Calculated properties

Task: estimate the r²SCAN result for a neutral P vacancy (7-fold site) in Mg3Cu2Zn2P4 (P-3m1) (33-atom cell).
Answer: density of states within about 0.4 eV of the Fermi energy 0.147 states/eV per atom